Computed values

[DFT (r2SCAN)] Zr₈MnNi intermetallic (#12), superlattice, 2/2 stacking: avg. distance from Mn to its 8 NNs = 2.743 angstrom
[DFT (r2SCAN)] Ti4MnCr (Cmmm), 1 + 1 superlattice: avg. distance from Mn to its 8 NNs = 2.569 angstrom